Compound & Space group & System & Functional & Remark & E$_{vac}$ − E$_{F}$ [eV] \\
\hline
CaNiAl(010) surface & No. 57 & 3.7 Å thick film & LDA & - & 2.49 \\
Ta2Mo3S5Se5 & Cm & sheet, 1 layer & rev-vdW-DF2 & doubtful & 5.59 \\